First-principles data

r2SCAN molecular dynamics gives the recoil ejection of H2O from the surface of initially bare amorphous InGaZnO4, then modified (added HCl: 6.0 per nm²) (kick along the outward normal to the group H2O as a whole, which has 1 O-Ga bond to the surface and whose O lies 1.87 Å below the highest atom, 1.16 nm² cell at 0 K, one trajectory after a recoil of 2.936 eV) (remark: may be off, as the trajectory didn't conserve energy well; a learned potential made the glass) a change in H2O height from 0 to 140.8 fs of 3.52 Å, a change in H2O height from 0 to 169.3 fs of 4.02 Å and a change in H2O height from 0 to 197.8 fs of 4.51 Å.